[r2SCAN ΔSCF on r2SCAN+rVV10 geometries] adsorbate-free Ir (111) facet, C atom (in CH3N; bonded to 3 H and N) of the adsorbed product of the step NMe2* → NMe* + CH3* (earlier: NMe2 is adsorbed alone), coverage = 0.98/nm2 (remark: not checked against measurements; the product may have lower forms): core-level C 1s binding-energy shift (relative to C bonded to 3 H and N in gaseous HNMe2, after adding the adsorbate-free surface's work function) = -0.86 eV, initial-state part of the C 1s shift (relative to C bonded to 3 H and N in gaseous HNMe2, after adding the adsorbate-free surface's work function) = 1.71 eV, final-state (screening) part of the C 1s shift (relative to C bonded to 3 H and N in gaseous HNMe2, after adding the adsorbate-free surface's work function) = -2.57 eV